r2SCAN run on CuBSSe [I212121] finished: directionally averaged hole effective mass (harmonic mean) = 0.645 m_e, Hill shear modulus = 59.59 GPa, Hill Young's modulus EH = 151.1 GPa, VRH Poisson's ratio = 0.268, longitudinal sound velocity vl (polycrystalline) = 6.137 km/s, transverse elastic wave velocity in the polycrystal = 3.454 km/s
r2SCAN+D3(BJ)-ATM run on BaCaCdSb2 [Cmc21] finished: directionally averaged hole effective mass (harmonic mean) = 0.244 m_e